DFT results

In$_{2}$Ga$_{5}$AlN$_{8}$ (Cm, #8) by DFT-PBE → hole effective mass (harmonic mean over directions) 0.396 m₀
ordered AlSe$_{0.5}$S$_{0.5}$ (R3m, #160), biaxial ε$_{∥}$ = +1.2%, (0001) plane by PBE+D4 → hole effective mass (harmonic mean over directions) 0.462 m₀, total energy per atom referenced to zero strain 2.536 meV per atom, mean in-plane normal stress in the tension-positive convention 1.452 GPa
Rb$_{3}$Au$_{3}$Sb$_{2}$ (R$\bar{3}$m, #166), -0.75% uniaxial strain parallel to [0001] by PBEsol+D3(BJ) → hole effective mass (harmonic mean over directions) 0.307 m₀
Rb$_{2}$Mg$_{2}$SbBi (P4mm, #99) by PBEsol+D3 → hole effective mass (harmonic mean over directions) 0.434 m₀
ordered Sn$_{0.125}$Ge$_{0.875}$Se (Cm, #8), under biaxial strain of +2.4% in the (001) plane, other dimensions fixed by rVV10 → hole effective mass (harmonic mean over directions) 0.561 m₀, total energy per atom referenced to zero strain 7.535 meV per atom, mean in-plane normal stress in the tension-positive convention 1.846 GPa
NbS$_{2}$Br$_{2}$, atomically thin sheet by DFT-PBEsol (remark: doubtful) → hole effective mass (harmonic mean over directions) 3.477 m₀
Cd3Be3SSe5 (P3m1) by DFT-PBE → hole effective mass (harmonic mean over directions) 0.416 m₀
Mg$_{2}$TiSiO$_{6}$ (R3, #146), biaxial ε$_{∥}$ = +1.6%, (10$\bar{1}$0) plane by mBJ (remark: doubtful) → hole effective mass (harmonic mean over directions) 2.056 m₀
Al10P8SbAs (Pm) by DFT (LDA) → hole effective mass (harmonic mean over directions) 0.312 m₀
W$_{3}$MoS$_{4}$Se$_{4}$ (P3m1, #156), +1.2% uniaxial strain parallel to [1$\bar{1}$00] by GFN1-xTB (tight binding) (remark: doubtful) → hole effective mass (harmonic mean over directions) 1.791 m₀
β-Si3N4 (P63/m), +3% biaxial strain in the (11-20) plane by DFT-PBEsol → hole effective mass (harmonic mean over directions) 0.996 m₀, mean in-plane normal stress in the tension-positive convention 13.09 GPa
ilmenite MgTiO$_{3}$, -1% uniaxial strain parallel to [11$\bar{2}$0] by DFT-PBE (remark: doubtful) → hole effective mass (harmonic mean over directions) 2.411 m₀
ordered Sc$_{0.5}$In$_{0.5}$N (P4/mmm, #123), +0.75% uniaxial strain parallel to [001] by DFT-PBEsol → hole effective mass (harmonic mean over directions) 0.503 m₀, total energy per atom referenced to zero strain 0.444 meV per atom, uniaxial stress (tension positive) 1.725 GPa
SnSi6C7 (R3m) by DFT-PBEsol → hole effective mass (harmonic mean over directions) 0.567 m₀
Cs$_{2}$AgYF$_{6}$ (Fm$\bar{3}$m, #225), in the unit cell of Cs$_{2}$NaYF$_{6}$ by DFT-PBEsol (remark: doubtful) → hole effective mass (harmonic mean over directions) 2.007 m₀
Cs$_{2}$ScTlCl$_{6}$ (Fm$\bar{3}$m, #225), biaxial ε$_{∥}$ = +1.6%, (001) plane by DFT-PBE → hole effective mass (harmonic mean over directions) 0.688 m₀